{"formula": "lanthanum copper oxide (La2CuO4)", "sg": "Cmce", "case": "Al atom occupying a Cu lattice site (Al_Cu), substituted fraction x = 1/4", "xc": "r²SCAN", "lattice constant a [Å]": 5.359, "lattice constant b [Å]": 12.94, "lattice constant c [Å]": 5.494, "mean distance from the doped site to its 4 nearest neighbours [Å]": 1.838, "change in volume per atom [%]": -0.072}